Simulation summary

When Hf1 Pt1 Re1 Se6 [P3m1, no. 156] is calculated with WC, the net moment is 0.1 μB per atom.
When PtSe2 [R-3m] is calculated with r2SCAN+D3(BJ), the lattice constant a is 3.692 Å, the lattice constant c is 17.17 Å, the density is 8.680 g/cm³, the mean distance to the nearest neighbour is 2.507 Å, the shortest distance from Se to its first shell of neighbours is 2.507 Å and the longest distance from Se to its first shell of neighbours is 2.507 Å. Experiment gives PtSe2 (P-3m1) a density of 9.53 g/cm³.
We ran r2SCAN meta-GGA on Ge1 Si1 [P-3m1, no. 164] (-1.5% biaxial strain in the (0001) plane) and found that its volume is 21 Å³ per atom.
We ran DD-RSH-CAM on Ca2 Ge1 O10 Pb1 Zr2 [P1, no. 1] and found that its calculated band gap is 5.0 eV.
When Ag1 Ga1 Hg2 Te4 [I-42m, no. 121] is calculated with r2SCAN meta-GGA, the volume is 33 Å³ per atom.
We ran AM05 on KAgGa2S4 [I-42m] (remark: doubtful) and found that its hole mass (harmonic mean over directions) is 1.565 m_e.
When Mg2 Sc1 Sn1 [P4/mmm, no. 123] is calculated with PET-OMAD-S (machine-learned potential), the shear modulus (Hill average) is 40.48 GPa, the Young's modulus (Hill average) is 97.08 GPa, the elastic constant C11 is 98.19 GPa, the elastic constant C12 is 50.11 GPa, the elastic constant C13 is 22.80 GPa and the elastic constant C33 is 99.12 GPa.
We ran r2SCAN meta-GGA on Cd1 Hg3 Mg1 S5 [R3m, no. 160] and found that its lowest optical phonon at the zone centre (negative if imaginary) is 19.42 cm⁻¹.
When Pd2 Ta1 [Immm, no. 71] is calculated with HSE06 hybrid DFT, the density of states within about 0.2 eV of the Fermi level is 0.455 states/eV per atom and the mean Fermi velocity is 6.081 10⁵ m/s.
We ran r2SCAN meta-GGA on Hg1 Na2 S3 Se1 Si1 [Cm, no. 8] (remark: doubtful) and found that its hole mass (harmonic mean over directions) is 1.148 m_e.
When Ba1 Br1 Pt1 Sr1 [P21/m, no. 11] is calculated with OFR2, the density of states within about 0.2 eV of the Fermi level is 0.397 states/eV per atom.
When Bi1 Er2 Te1 [R-3m, no. 166] is calculated with SevenNet-l3i5 (machine-learned potential), the volume is 30 Å³ per atom.